Pm-3m Ni3Si(111) on P63/mmc Zn(0001) / r2SCAN+rVV10 / interface separation energy: 2.45 J m⁻² / shortest nearest-neighbor distance across the interface: 2.37 angstrom / V_CPD: 1.02 eV
cubic YPd3(111) grown on rhombohedral MoS2(0001) / r2SCAN+rVV10 (remark: this method failed a lab check: work of separation) / interface separation energy: 1.32 J m⁻²
cubic TiN(100) grown on tetragonal ZnGeP2(110) / r2SCAN+rVV10 (remark: this method failed a lab check: work of separation) / interface separation energy: 1.06 J m⁻²
P21/m MoTe2(001) on Pm-3m RuAl(111) / r2SCAN+rVV10 / interface separation energy: 1.99 J m⁻² / shortest nearest-neighbor distance across the interface: 2.52 angstrom / V_CPD: 0.05 eV
hexagonal VB2(10-11) grown on cubic MgAu(111) / r2SCAN+rVV10 / interface separation energy: 2.00 J m⁻² / shortest nearest-neighbor distance across the interface: 2.22 angstrom / V_CPD: 0.33 eV
A15 Nb3Au(110) grown on tetragonal InGaAs2(100) [zincblende (110)] / r2SCAN+rVV10 (remark: this method failed a lab check: work of separation) / interface separation energy: 2.98 J m⁻²
Fm-3m Au(110) on P63/mmc PdTe(10-10) / r2SCAN+rVV10 / interface separation energy: 1.53 J m⁻² / shortest nearest-neighbor distance across the interface: 2.83 angstrom / V_CPD: 0.11 eV
trirutile ZnSb2O6(100) grown on tetragonal TeO2(101) / r2SCAN+rVV10 / interface separation energy: 0.75 J m⁻² / shortest nearest-neighbor distance across the interface: 1.98 angstrom / interfacial dipole energy: 0.79 eV
tetragonal Nb3Si2(100) grown on cubic HfN(100) / r2SCAN+rVV10 / interface separation energy: 2.73 J m⁻² / shortest nearest-neighbor distance across the interface: 2.22 angstrom / V_CPD: 1.27 eV
B1 CdO(100) grown on orthorhombic RuSb2(101) / r2SCAN+rVV10 / interface separation energy: 1.28 J m⁻² / shortest nearest-neighbor distance across the interface: 2.15 angstrom / interfacial dipole energy: -0.53 eV
CuAu(101) in contact with N-terminated δ-MoN-structured MoN(11−20) / r2SCAN+rVV10 / work of interfacial separation per unit area: 1.54 J m⁻² / work of adhesion Wad (at most 2γ_metal): 1.54 J m⁻² / contact angle θ: 84 deg / separation between the metal and substrate slabs: 1.33 angstrom
monoclinic Al2O3(100) grown on orthorhombic LaYO3(100) / r2SCAN+rVV10 / interface separation energy: 1.28 J m⁻² / shortest nearest-neighbor distance across the interface: 1.85 angstrom / interfacial dipole energy: 0.94 eV
C2/m TaAs2(20-1) on I-42d AgAlSe2(110) / r2SCAN+rVV10 (remark: this method failed a lab check: work of separation) / interface separation energy: 0.94 J m⁻²
P63/mcm Sc5Ge3(0001) on F-43m GaAs(111)B / r2SCAN+rVV10 (remark: this method failed a lab check: work of separation) / interface separation energy: 2.31 J m⁻²
zinc-blende BN(110) grown on tetragonal CuBSe2(101) / r2SCAN+rVV10 / interface separation energy: 0.47 J m⁻² / shortest nearest-neighbor distance across the interface: 2.00 angstrom / interfacial dipole energy: -0.13 eV
monoclinic LaNbO4(22-1) grown on orthorhombic YF3(101) / r2SCAN+rVV10 / interface separation energy: 1.45 J m⁻² / shortest nearest-neighbor distance across the interface: 2.19 angstrom / interfacial dipole energy: -0.23 eV
Cu3Au(111) in contact with TiO2(101) (anatase type) / r2SCAN+rVV10 (remark: this method failed a lab check: a work of adhesion's change between two substrates) / work of interfacial separation per unit area: 0.68 J m⁻² / work of adhesion Wad (at most 2γ_metal): 0.68 J m⁻² / contact angle θ: 126 deg
trigonal Sb2Te(0001) grown on cubic Rb2TeCl6(111) / r2SCAN+rVV10 (remark: this method failed a lab check: work of separation) / interface separation energy: 0.22 J m⁻²
Ag(001) in contact with B-terminated aluminium diboride-structured ZrB2(0001) / r2SCAN+rVV10 / work of interfacial separation per unit area: 2.90 J m⁻² / work of adhesion Wad (at most 2γ_metal): 2.59 J m⁻² / contact angle θ: 0 deg / separation between the metal and substrate slabs: 2.16 angstrom
Co2Si-type Ni2Ge(101) grown on face-centered cubic Pt(110) / r2SCAN+rVV10 / interface separation energy: 4.01 J m⁻² / shortest nearest-neighbor distance across the interface: 2.44 angstrom / V_CPD: -0.48 eV
NaCl-type InTe(111) grown on hexagonal CdSe(0001)A / r2SCAN+rVV10 (remark: this method failed a lab check: work of separation) / interface separation energy: 0.62 J m⁻²
hexagonal WC(11-20) grown on cubic CaO(100) / r2SCAN+rVV10 (remark: this method failed a lab check: work of separation) / interface separation energy: 1.25 J m⁻²
CuAu-type NbIr(100) grown on monoclinic Y2SiO5(11-1) / r2SCAN+rVV10 (remark: this method failed a lab check: work of separation) / interface separation energy: 1.86 J m⁻²
hexagonal La(0001) grown on W5Si3-type V5Si3(110) / r2SCAN+rVV10 / interface separation energy: 3.04 J m⁻² / shortest nearest-neighbor distance across the interface: 2.54 angstrom / V_CPD: -1.43 eV